At the ωB97M-V/SMD//B3LYP-D4 level, Si–O bond cleavage in the silicon oxynitride cluster model SiF₃-OSi(NH₂)₃ by H₃PO₄ in aqueous solution (extra explicit waters: 3, etchant: 1 M, mechanism: associative) (remark: this method missed its lab check) shows a Gibbs free energy of the fourth transition state (H transfer) relative to the separated reactants at 25 °C of -10.4 kJ/mol, a ΔG of adduct intermediate IM4 with respect to the separate reactants at 25 °C of -16.0 kJ/mol, a Gibbs energy change from the separated reactants to the fifth transition state (Si–O bond rupture) at 25 °C of -9.2 kJ/mol and a relative free energy of the product complex (PC) at 25 °C, with the sum of the isolated reactants set to zero of -22.7 kJ/mol.
At the r²SCAN+rVV10 level, an iridium adatom on gold (100) (remark: this method missed its lab check on metal adatoms; the adatom is metastable, as it's lower once it enters or rearranges the surface; functionals disagree on its spin) shows an atomic adsorption energy with respect to the isolated atom (negative means binding) of -4.563 eV.
According to HSE06 on r²SCAN geometries, an O atom (neighbours Zn at 1.96 Å (which has 4 O), Zn at 1.96 Å (4 O), Zn at 1.98 Å (3 O), In at 2.16 Å (6 O); 3.08 Å from the defect) at an O vacancy with one H 4.0 Å away (charge 0; as H on metal; the missing O was bonded to 4 Zn; the metals nearest to the vacant site are Zn at 1.7 Å, Zn at 1.9 Å, Zn at 2.0 Å, In at 2.5 Å and Zn at 3.2 Å) in amorphous oxide with a metal composition of In:Ga:Zn = 5:1:6 (remark: a learned potential made the glass; it may ionize in a larger cell; this form is never the stable one in HSE06) has a s contribution to the local spin moment in the PAW sphere of 0.005 electrons and a p-projected spin density integrated over the atomic PAW sphere of 0.036 electrons.
According to PBEsol on HSE06 geometries, Si on Hf's site next to Y on Hf's site in HfSiO4 in I41/amd (charge -2, spin 1/2, about C1 symmetry, nucleus: Y with 8 O at 2.18 to 2.39 Å, part of the defect, 3.2 Å from the atom with the most spin) (remark: the isotropic part lacks core polarization) has a ⁸⁹Y isotropic hyperfine coupling constant of -1.50 MHz and a ⁸⁹Y uniaxial hyperfine constant (A∥ − a_iso)/2 of -0.15 MHz.